Simulation summary

Calculations on Ga4PAs3 (space group Amm2) with SevenNet-0 (machine-learned potential) yield an atomic volume of 22.9 Å^3/atom. Calculations on HfGeSi2O8 (space group I-4m2) (ε_biax = -2% in the (001) plane) with PBEsol yield a calculated Eg^dir of 1.752 eV.